First-principles data

At the r2SCAN shifted to the HSE06 gap level, PbUSiO6·H2O (P21/c) shows an energy at which direct absorption first reaches 1 per micrometre of 3.77 eV, a theoretical onset energy in excess of the band gap Eg of 0.19 eV, an energy at which direct absorption first reaches 10 per micrometre of 4.33 eV, an α_dir(589 nm) of 0.00 per μm and an ideal solar cell efficiency for a 0.5 μm thick absorber with direct absorption only of 0.4 %.
According to r2SCAN+U, Cu2GeNiO4 (P2/m, monoclinic) has a Pugh's ratio B/G of 2.57, a longitudinal sound velocity of 6.45 km s⁻¹, a transverse wave speed cT of 3.27 km s⁻¹, an average sound velocity of 3.66 km s⁻¹, a characteristic Debye temperature Θ of 493 K and a glass limit of κ_lat of 1.5 W/m·K.
According to r2SCAN, Ge2Ru3Ta (P4/mmm, tetragonal) has a C11 of 363 GPa, a C12 of 152 GPa, a C13 of 204 GPa, a C33 of 364 GPa, a C44 of 66.2 GPa and a C66 of 92.5 GPa.
At the r2SCAN level, GeNaO4Rh (Imma, orthorhombic) shows a hole effective mass along the b axis of 1.9 m₀ and an effective hole mass parallel to a of 4.0 m₀.
According to r2SCAN+U, NbO4V (I41md, tetragonal) has a Nb 4d orbital occupancy per atom of 2.5, an occupied Nb 4d band centre relative to the VBM of -5.50 eV, a V 3d orbital occupancy per atom of 3.1, an occupied V 3d band centre relative to the VBM of -2.29 eV, an O 2p orbital occupancy per atom of 4.9 and an occupied O 2p band centre relative to the VBM of -4.18 eV.
According to r2SCAN, Au6CaY (C2/m, monoclinic) has a spectral extent of optical hyperbolicity of 0.00 eV and an average interband dielectric loss factor ε″ over the 800–2500 nm band of 38.
According to r2SCAN, Mo2O11P2 (P21/m, monoclinic) has an electron effective mass along b of 3.8 m₀ and an electron mass 17° off the a-axis of 9.5 m₀.
At the r2SCAN+rVV10 level, C2H2K2N8O5 (Pnna, orthorhombic) shows an n-type DOS effective mass of 7.2 m₀, an effective density of states in the conduction band at room temperature of 4.8e+20 cm⁻³, an energy separation between the two lowest conduction bands of 0.00 eV, a hole effective mass mh* of 26 m₀, a valence-band density-of-states effective mass of 9.7 m₀ and a VB effective density of states at room temperature of 7.6e+20 cm⁻³.